DFT results

crystal & space group & method & result \\
\hline
Sr$_{4}$Ca$_{2}$Bi$_{5}$ & Ibam & r2SCAN+rVV10 & average Bader volume of Sr 21.9 Å³; average Bader volume of Ca 15.9 Å³; average Bader volume of Bi 52.3 Å³ \\
Ag$_{5}$GaTe$_{6}$ & C2/m & r2SCAN+rVV10 & average Bader volume of Ag 19.7 Å³; average Bader volume of Ga 15.6 Å³; average Bader volume of Te 30.0 Å³ \\
Sr$_{2}$MgPd$_{3}$Sb$_{4}$ & P$\bar{4}$m2 & r²SCAN & average Bader volume of Sr 20.0 Å³; average Bader volume of Mg 6.9 Å³; average Bader volume of Pd 23.9 Å³; average Bader volume of Sb 31.1 Å³ \\
Na$_{4}$Co$_{7}$(PO$_{4}$)$_{6}$ & Cm & r2SCAN+U & average Bader volume of Na 9.3 Å³; average Bader volume of Co 9.5 Å³; average Bader volume of P 2.8 Å³; average Bader volume of O 14.5 Å³ \\
Ti2Nb4C3P3 & C2/c & r²SCAN & average Bader volume of Ti 8.7 Å³; average Bader volume of Nb 12.1 Å³; average Bader volume of C 12.4 Å³; average Bader volume of P 18.8 Å³ \\
La$_{4}$GaTe$_{2}$Se & P2/m & r2SCAN+rVV10 & average Bader volume of La 24.7 Å³; average Bader volume of Ga 36.9 Å³; average Bader volume of Te 42.3 Å³; average Bader volume of Se 34.4 Å³ \\
K3BaCu7S6 & C2/m & r²SCAN & average Bader volume of K 20.8 Å³; average Bader volume of Ba 26.6 Å³; average Bader volume of Cu 14.5 Å³; average Bader volume of S 28.8 Å³ \\
Sr$_{3}$LaPt$_{8}$ & R3m & r²SCAN & average Bader volume of Sr 16.5 Å³; average Bader volume of La 20.0 Å³; average Bader volume of Pt 21.2 Å³ \\
La$_{4}$AsP$_{2}$Te & P2/m & r2SCAN+rVV10 & average Bader volume of La 23.0 Å³; average Bader volume of As 36.6 Å³; average Bader volume of P 33.5 Å³; average Bader volume of Te 40.1 Å³ \\
CsEuMnO$_{3}$ & Cmcm & r2SCAN+U & average Bader volume of Cs 36.0 Å³; average Bader volume of Eu 16.3 Å³; average Bader volume of Mn 11.6 Å³; average Bader volume of O 17.8 Å³ \\
Li$_{3}$Rh$_{2}$Ga$_{3}$ & R3m & r²SCAN & average Bader volume of Li 3.2 Å³; average Bader volume of Rh 23.6 Å³; average Bader volume of Ga 16.9 Å³ \\
Y$_{5}$ScRh$_{6}$ & Cmmm & r²SCAN & average Bader volume of Y 14.3 Å³; average Bader volume of Sc 10.9 Å³; average Bader volume of Rh 25.0 Å³ \\
Rb$_{3}$UPu$_{2}$S$_{6}$ & C2/m & r2SCAN+rVV10 & average Bader volume of Rb 27.7 Å³; average Bader volume of U 21.3 Å³; average Bader volume of Pu 21.2 Å³; average Bader volume of S 32.3 Å³ \\
CsLi2BrCl2 & Cmcm & r2SCAN+rVV10 & average Bader volume of Cs 39.4 Å³; average Bader volume of Li 3.5 Å³; average Bader volume of Br 41.6 Å³; average Bader volume of Cl 37.3 Å³ \\
Ag$_{3}$BSe$_{4}$ & Pmn2$_{1}$ & r²SCAN & average Bader volume of Ag 21.5 Å³; average Bader volume of B 6.5 Å³; average Bader volume of Se 26.6 Å³ \\
Ba$_{2}$Bi$_{2}$O$_{2}$Se$_{3}$ & C2/m & r2SCAN+rVV10 & average Bader volume of Ba 25.8 Å³; average Bader volume of Bi 24.0 Å³; average Bader volume of O 15.5 Å³; average Bader volume of Se 35.4 Å³ \\
C11H9ClCuN9 & P21/m & r2SCAN+rVV10 & average Bader volume of Cu 11.0 Å³; average Bader volume of C 8.5 Å³; average Bader volume of N 13.1 Å³; average Bader volume of H 6.3 Å³; average Bader volume of Cl 28.6 Å³ \\
Cs$_{4}$KTl$_{3}$Br$_{8}$ & R$\bar{3}$m & r2SCAN+rVV10 & average Bader volume of Cs 40.1 Å³; average Bader volume of K 22.7 Å³; average Bader volume of Tl 34.3 Å³; average Bader volume of Br 44.8 Å³ \\
HfTi$_{4}$S$_{8}$ & R$\bar{3}$m & r²SCAN & average Bader volume of Hf 12.3 Å³; average Bader volume of Ti 9.2 Å³; average Bader volume of S 24.3 Å³ \\
Rb$_{2}$BiF$_{5}$ & Pnma & r²SCAN & average Bader volume of Rb 24.7 Å³; average Bader volume of Bi 17.1 Å³; average Bader volume of F 16.4 Å³ \\
IrAl$_{6}$Si$_{2}$ & P$\bar{6}$2m & r²SCAN & average Bader volume of Ir 36.9 Å³; average Bader volume of Al 8.2 Å³; average Bader volume of Si 28.7 Å³ \\
CaRhZn$_{2}$Ga & Imm2 & r²SCAN & average Bader volume of Ca 13.8 Å³; average Bader volume of Rh 22.2 Å³; average Bader volume of Zn 17.0 Å³; average Bader volume of Ga 19.5 Å³ \\
NbPd$_{12}$Ga$_{3}$ & P4/mmm & r²SCAN & average Bader volume of Nb 12.4 Å³; average Bader volume of Pd 15.7 Å³; average Bader volume of Ga 12.2 Å³ \\
VPd$_{6}$Au$_{5}$ & Immm & r²SCAN & average Bader volume of V 10.3 Å³; average Bader volume of Pd 15.5 Å³; average Bader volume of Au 17.5 Å³ \\